Task: estimate the PBEsol result for tetragonal ordered Hf0.5Zr0.5Si (space group P4/mmm, tetragonal) (+3% uniaxial deformation along [100], cell otherwise fixed).
Answer: lowest zone-centre optic mode frequency (negative when imaginary) 92.04 cm-1

Task: estimate the MACE-MPA-0 (machine-learned potential) result for tetragonal intermetallic Ru5Co3PtNi (space group P4mm, tetragonal).
Answer: lowest zone-centre optic mode frequency (negative when imaginary) 61.62 cm-1